Computed values

Task: estimate the HSE06 with spin–orbit coupling result for In0.5625Al0.0625Ga0.375P/Al0.3125Ga0.6875As on GaAs(110).
Answer: CBO (Al$_{0.3125}$Ga$_{0.6875}$As relative to In$_{0.5625}$Al$_{0.0625}$Ga$_{0.375}$P) 0.079 eV, VBO (In$_{0.5625}$Al$_{0.0625}$Ga$_{0.375}$P relative to Al$_{0.3125}$Ga$_{0.6875}$As) -0.288 eV, calculated E$_{g}$(In$_{0.5625}$Al$_{0.0625}$Ga$_{0.375}$P) 1.928 eV and calculated E$_{g}$(Al$_{0.3125}$Ga$_{0.6875}$As) 1.719 eV

Task: estimate the HSE06 with spin–orbit coupling result for the ZnCdSe (68.75% Zn)/GaAs$_{0.0625}$P$_{0.625}$Sb$_{0.3125}$ interface, strained to Ge (110) (remark: this method failed a lab check: barrier for electrons).
Answer: CBO (GaAs$_{0.0625}$P$_{0.625}$Sb$_{0.3125}$ relative to Zn$_{0.6875}$Cd$_{0.3125}$Se) 0.523 eV